Simulation summary

At the r²SCAN level, Sc2NiB6 in Pbam shows an imaginary part of the interband dielectric function at 0.5 eV of 78, an imaginary part of the interband dielectric function at 0.75 eV of 38, an imaginary part of the interband dielectric function at 1 eV of 20, an imaginary part of the interband dielectric function at 1.25 eV of 18, an imaginary part of the interband dielectric function at 1.5 eV of 16 and an imaginary part of the interband dielectric function at 2 eV of 14. According to r2SCAN+rVV10, PuSe2I2 in P-1 has a hole density-of-states effective mass of 7.4 m0, a hole effective density of states (Nv) at 300 K of 5e+20 cm⁻³ and a splitting between the top valence band and the next same-spin band of 0.07 eV. At the r²SCAN level, LiMnTeO6 in P312 shows a d_NN(Mn–O) of 1.88 Å, a d_NN(Te–O) of 1.93 Å and a d_NN(Li–O) of 2.19 Å. According to r²SCAN, RbNpSbO6 in Imma has a ΔE_f of -2.34 eV atom⁻¹. According to r2SCAN+rVV10, C5H8N4OS in P21/c has a ΔE_f of -0.17 eV atom⁻¹. At the r2SCAN+U level, Rb4BiPu3O12 in P-1 shows an energy above the ground-state hull of 22 meV atom⁻¹ and a density of 7.34 g/cc. At the r2SCAN+rVV10 level, C9H18O5 in P21 shows a ΔE(VB1–VB2) of 0.01 eV. According to r²SCAN, Ti2CrPt2CuAl2 in P-4m2 has a d_NN(Ti–Cr) of 2.61 Å, a d_NN(Ti–Pt) of 2.61 Å, a d_NN(Cr–Al) of 2.64 Å, a d_NN(Cu–Al) of 2.64 Å and a d_NN(Pt–Al) of 2.64 Å.